gas-phase reaction VOCl3 + (CH3)2NNH2 → VO(CH3N(CH3)NH)Cl2 + HCl by r²SCAN-D4//ωB97X-D3(BJ) (remark: the same calculation in ωB97M-V missed its lab check on transition metals' reaction enthalpies) → H(products) − H(reactants) at 298 K -30.3 kJ mol⁻¹
the gas-phase reaction MoO2(acac)2 + cyclo[NHSiH2NHSiH2] → MoO(cyclo[NSiH2NHSiH2])(acac)2(OH), second reactant: a molecular model of a silazane ring of two Si; surface modeled: silicon nitride; acac: acetylacetonate by PBE0-D3(BJ)//ωB97X-D3(BJ) (ωB97X-V for some structures) (remark: not checked against measurements; a structure keeps a stray imaginary mode) → H(products) − H(reactants) at 298 K 6.8 kJ mol⁻¹
the gas-phase insertion TaH3Cp2 + SiF2 → TaH2(SiHF2)Cp2 by PW6B95-D3(BJ)//ωB97X-D3(BJ) (remark: the same calculation in ωB97M-V missed its lab check on transition metals' reaction enthalpies) → H(products) − H(reactants) at 298 K -208.3 kJ mol⁻¹
the gas-phase abstraction MoH2(EtCp)2 + H → MoH(EtCp)2 + H2 by PW6B95-D3(BJ)//ωB97X-D3(BJ) (remark: the same calculation in ωB97M-V missed its lab check on transition metals' reaction enthalpies) → H(products) − H(reactants) at 298 K -153.1 kJ mol⁻¹
the gas-phase protolysis Sc(Me-amd)Cp2 + CH3OH → Sc(CH3O)Cp2 + HMe-amd, HMe-amd: N,N'-dimethylacetamidine, Me-amd: N,N'-dimethylacetamidinate by r²SCAN-D4//ωB97X-D3(BJ) (remark: the same calculation in ωB97M-V missed its lab check on transition metals' reaction enthalpies) → H(products) − H(reactants) at 298 K 29.7 kJ mol⁻¹
gas-phase ligand exchange TaH3Cp2 + AlCl3 → TaH3CpCl + AlCpCl2 by ωB97M-V//ωB97X-D3(BJ) (remark: not checked against measurements) → H(products) − H(reactants) at 298 K 118.9 kJ mol⁻¹, ΔG of reaction at 100 °C and 1 bar 101.3 kJ mol⁻¹, ΔG of reaction at 200 °C and 1 bar 96.8 kJ mol⁻¹, ΔG of reaction at 300 °C and 1 bar 92.4 kJ mol⁻¹, ΔG of reaction at 400 °C and 1 bar 87.9 kJ mol⁻¹
the gas-phase protolysis Cu(P(CH3)3)(acac) + CH3OH → Cu(P(CH3)3)(CH3O) + Hacac, Hacac: acetylacetone (enol), acac: acetylacetonate by PBE0-D3(BJ)//ωB97X-D3(BJ) (remark: the same calculation in ωB97M-V missed its lab check on transition metals' reaction enthalpies) → H(products) − H(reactants) at 298 K 78.7 kJ mol⁻¹
gas-phase abstraction Rh(acac)3 + CH3 → Rh(CH3C(O)CHC(CH2)O)(acac)2 + CH4, acac: acetylacetonate by PBE0-D3(BJ)//ωB97X-D3(BJ) (remark: the same calculation in ωB97M-V missed its lab check on transition metals' reaction enthalpies) → H(products) − H(reactants) at 298 K -45.6 kJ mol⁻¹